Calculated properties

With HISS, we obtain for defect complex of an oxygen vacancy and an added hydrogen atom near the a-Al2O3/a-SiO2 heterointerface (d_int = 5.2 Å (in a-Al2O3, from interface #1)) (remark: one site in one model; the glass itself may hold the carrier; includes a wider rearrangement of the stack; its depth differs with its charge; the same calculation in HSE06 missed its lab check) a thermodynamic transition level ε(+1/-1) relative to the valence band maximum of amorphous Al2O3 of 5.87 eV.